* amorphous AlYBO<sub>x</sub>N<sub>y</sub> (Al:Y:B = 74:16:10, O:N = 51:49): r²SCAN+rVV10 (remark: a learned potential made the glass) density 3.414 g/cm³, Young's modulus 154.259 GPa, mean coordination of the cations 4.322, mean bond length 1.933 Å, formation energy -2.288 eV/atom
* amorphous B<sub>0.53</sub>Al<sub>0.35</sub>Zn<sub>0.12</sub>O<sub>1.44</sub>: r²SCAN+rVV10 (remark: a learned potential made the glass) density 2.756 g/cm³, Young's modulus 73.556 GPa, mean coordination of the cations 3.764, mean bond length 1.650 Å, formation energy -2.668 eV/atom